DFT results

When Al₂Ga₃In₃Sb₈ (No. 156) is calculated with PET-OMat-S (machine-learned potential), the lowest Γ-point phonon frequency excluding acoustic modes (imaginary reported as negative) is 19.54 1/cm.
We ran SevenNet-0 (machine-learned potential) on lead zirconate titanate 50/50 (No. 25) and found that its lowest Γ-point phonon frequency excluding acoustic modes (imaginary reported as negative) is 44.63 1/cm.
When a 2D sheet of niobium(IV) sulfide is calculated with r2SCAN, the lowest Γ-point phonon frequency excluding acoustic modes (imaginary reported as negative) is 213.8 1/cm.
When Ni₆SiS₂ (No. 107) is calculated with PET-OMat-S (machine-learned potential), the lowest Γ-point phonon frequency excluding acoustic modes (imaginary reported as negative) is 53.29 1/cm.
When LaNaO2 (R-3m) is calculated with PBE, the lowest Γ-point phonon frequency excluding acoustic modes (imaginary reported as negative) is -52.89 1/cm, the mean clamped-ion dielectric constant is 3.651, the isotropically averaged refractive index n(λ → ∞) is 1.911 and the extraordinary minus ordinary refractive index is -0.213.
We ran LDA on As₂SbTe₂S (No. 164) and found that its lowest Γ-point phonon frequency excluding acoustic modes (imaginary reported as negative) is 45.10 1/cm.
When rutile germanium(IV) oxide (ε_biax = +0.8% in the (001) plane) is calculated with r2SCAN, the lowest Γ-point phonon frequency excluding acoustic modes (imaginary reported as negative) is 170.2 1/cm.
We ran PBEsol on BiSn (No. 119) (ε_biax = +1.2% in the (100) plane) and found that its lowest Γ-point phonon frequency excluding acoustic modes (imaginary reported as negative) is 39.64 1/cm.
When Li3Ga (Fm-3m) is calculated with PBE+D3, the lowest Γ-point phonon frequency excluding acoustic modes (imaginary reported as negative) is 210.2 1/cm.
When a sheet of ZrNBr (-1% biaxial strain in its plane) is calculated with LDA, the lowest Γ-point phonon frequency excluding acoustic modes (imaginary reported as negative) is 39.45 1/cm.
We ran MACE-MPA-0+D3(BJ) (machine-learned potential) on GaInCu₂O₄ (No. 164) and found that its lowest Γ-point phonon frequency excluding acoustic modes (imaginary reported as negative) is 41.99 1/cm.
When TlGaSeTe (P3m1) is calculated with PET-OMAD-S+D3(BJ) (machine-learned potential), the lowest Γ-point phonon frequency excluding acoustic modes (imaginary reported as negative) is 19.81 1/cm.
When PbSiP2 (R3m) is calculated with PET-OMAD-S+D3(BJ) (machine-learned potential), the lowest Γ-point phonon frequency excluding acoustic modes (imaginary reported as negative) is 47.89 1/cm.
We ran r2SCAN+rVV10 on 1T-titanium disulphide (remark: doubtful) and found that its lowest Γ-point phonon frequency excluding acoustic modes (imaginary reported as negative) is 131.7 1/cm.
We ran GFN1-xTB (tight binding) on Ge₇Si (No. 156) (+3% (0001) biaxial strain, out-of-plane dimension fixed) and found that its lowest Γ-point phonon frequency excluding acoustic modes (imaginary reported as negative) is 44.17 1/cm.
When La4Y2O9 (R3) is calculated with PBEsol, the lowest Γ-point phonon frequency excluding acoustic modes (imaginary reported as negative) is 87.83 1/cm.
We ran PET-OMAD-S (machine-learned potential) on AlBP₂ (No. 115) and found that its lowest Γ-point phonon frequency excluding acoustic modes (imaginary reported as negative) is 169.0 1/cm.
When GaIn₂YO₆ (No. 146) is calculated with SevenNet-0 (machine-learned potential), the lowest Γ-point phonon frequency excluding acoustic modes (imaginary reported as negative) is 127.4 1/cm.
When CrB-type calcium monosilicide (No. 63) is calculated with r2SCAN, the lowest Γ-point phonon frequency excluding acoustic modes (imaginary reported as negative) is 151.9 1/cm.
When Hf₄S₇Se (No. 160) is calculated with PBE, the lowest Γ-point phonon frequency excluding acoustic modes (imaginary reported as negative) is 47.54 1/cm.
We ran LDA on SnHfO₄ (No. 65) ([010] axis strained uniaxially by -1%) and found that its lowest Γ-point phonon frequency excluding acoustic modes (imaginary reported as negative) is 87.30 1/cm.
When Al₂Ru (No. 70) ([100] axis strained uniaxially by +1%) is calculated with PBEsol, the lowest Γ-point phonon frequency excluding acoustic modes (imaginary reported as negative) is 125.4 1/cm.
We ran SevenNet-0 (machine-learned potential) on wurtzite indium monoarsenide (No. 186) (ε_biax = +1% in the (0001) plane) and found that its lowest Γ-point phonon frequency excluding acoustic modes (imaginary reported as negative) is 45.31 1/cm.
We ran PBEsol on MoW₃O₁₂ (No. 75) (ε_biax = -2% in the (100) plane) and found that its lowest Γ-point phonon frequency excluding acoustic modes (imaginary reported as negative) is -207.9 1/cm.
We ran PBEsol on a 2D sheet of boron monophosphide and found that its lowest Γ-point phonon frequency excluding acoustic modes (imaginary reported as negative) is 302.4 1/cm.
When titanium orthosilicate (No. 187) is calculated with PET-OMAD-S (machine-learned potential), the lowest Γ-point phonon frequency excluding acoustic modes (imaginary reported as negative) is 10.65 1/cm.
We ran SevenNet-l3i5+D3(BJ) (machine-learned potential) on BiLi₂Cl₅ (No. 87) and found that its lowest Γ-point phonon frequency excluding acoustic modes (imaginary reported as negative) is -95.27 1/cm.
When IrPtGeSi (Pm) is calculated with PET-OMAD-S (machine-learned potential), the lowest Γ-point phonon frequency excluding acoustic modes (imaginary reported as negative) is 61.96 1/cm.
When CdHg2Zn3Se6 (Cm) is calculated with SevenNet-l3i5+D3(BJ) (machine-learned potential), the lowest Γ-point phonon frequency excluding acoustic modes (imaginary reported as negative) is 15.94 1/cm.
We ran PBEsol on cubic perovskite strontium hafnium sulfide and found that its lowest Γ-point phonon frequency excluding acoustic modes (imaginary reported as negative) is -78.55 1/cm and its extraordinary minus ordinary refractive index is 0.000.
We ran MACE-MPA-0 (machine-learned potential) on Mn₂RbAsSe (No. 119) (remark: not the ground state) and found that its lowest Γ-point phonon frequency excluding acoustic modes (imaginary reported as negative) is 16.67 1/cm.
We ran LDA on diantimony tritelluride (No. 166) (ε_biax = +1.5% in the (0001) plane) and found that its lowest Γ-point phonon frequency excluding acoustic modes (imaginary reported as negative) is 52.58 1/cm.